Cu [Fm-3m] (in tension along [110], other stresses relaxed) was studied in PBEsol, where its true tensile stress at 1% strain equals 1.49 GPa, its true tensile stress at 2.5% strain equals 3.28 GPa, its true tensile stress at 5% strain equals 5.16 GPa, its true tensile stress at 6.2% strain equals 5.52 GPa, its true tensile stress at 7.5% strain equals 5.66 GPa and its true tensile stress at 8.8% strain equals 5.51 GPa.

Within RPBE, tantalum trialuminide (TaAl3) [I4/mmm] (D022 structure, in tension along [110], other stresses relaxed) is found to have a true tensile stress at 1% strain of 2.67 GPa, a true tensile stress at 2.5% strain of 6.24 GPa, a true tensile stress at 5% strain of 11.1 GPa, a true tensile stress at 7.5% strain of 14.8 GPa, a true tensile stress at 10% strain of 17.6 GPa and a true tensile stress at 12.5% strain of 19.6 GPa.

Within RPBE, an ordered alloy with Al substituting for 1 of 16 Si atoms in silicon (Si) [Fd-3m] (charge-neutral Si15Al cell with F-43m symmetry, under [111] uniaxial tensile stress, remaining stresses zero) is found to have a true tensile stress at 1% strain of 1.19 GPa, a true tensile stress at 2.5% strain of 3.08 GPa, a true tensile stress at 5% strain of 6.38 GPa, a true tensile stress at 7.5% strain of 9.63 GPa, a true tensile stress at 10% strain of 12.6 GPa and a true tensile stress at 12.5% strain of 15.0 GPa.

An ordered alloy with C on 1 of 8 As sites in GaAs [F-43m] (neutral Ga8As7C cell of symmetry F-43m, in tension along [111], other stresses relaxed) was studied in RPBE, where its true tensile stress at 1% strain equals 1.01 GPa, its true tensile stress at 2.5% strain equals 2.48 GPa, its true tensile stress at 5% strain equals 4.74 GPa, its true tensile stress at 7.5% strain equals 6.71 GPa, its true tensile stress at 10% strain equals 8.24 GPa and its true tensile stress at 12.5% strain equals 8.68 GPa.

tantalum nitride (TaN) [P-6m2] (WC structure, under uniaxial tensile stress along [10-10]) was studied in PBEsol, where its true tensile stress at 1% strain equals 5.72 GPa, its true tensile stress at 2.5% strain equals 14.1 GPa, its true tensile stress at 5% strain equals 27.2 GPa, its true tensile stress at 7.5% strain equals 38.6 GPa, its true tensile stress at 10% strain equals 48.4 GPa and its true tensile stress at 12.5% strain equals 56.3 GPa.

An ordered alloy with In on 1 of 8 Al sites in AlN [P63mc] (wurtzite structure, neutral Al7InN8 cell of symmetry P3m1, in tension along [0001], other stresses relaxed) was studied in PBEsol, where its true tensile stress at 1% strain equals 3.05 GPa, its true tensile stress at 2.5% strain equals 7.81 GPa, its true tensile stress at 5% strain equals 15.7 GPa, its true tensile stress at 7.5% strain equals 23.2 GPa, its true tensile stress at 10% strain equals 29.7 GPa and its true tensile stress at 12.5% strain equals 34.5 GPa.

molybdenum disilicide (MoSi2) [I4/mmm] (C11b-type, uniaxial deformation normal to the (100) plane, zero transverse strain) was studied in RPBE (remark: past the first instability in r2SCAN), where its true tensile stress at 18% strain equals 39.0 GPa, its true tensile stress at 21% strain equals 39.1 GPa and its true tensile stress at 24% strain equals 38.2 GPa.

Within r²SCAN, titanium (Ti) [P6_3/mmc] ([0001] tensile deformation with full transverse and shear relaxation) (remark: in r2SCAN the structure is unstable, or nearly so, even before it's strained; sensitive to the electronic smearing) is found to have a true tensile stress at 30% strain of 23.0 GPa, a true tensile stress at 32.5% strain of 23.9 GPa, a true tensile stress at 35% strain of 24.6 GPa, a true tensile stress at 37.5% strain of 25.1 GPa, a true tensile stress at 40% strain of 25.4 GPa and a true tensile stress at 42.5% strain of 25.5 GPa.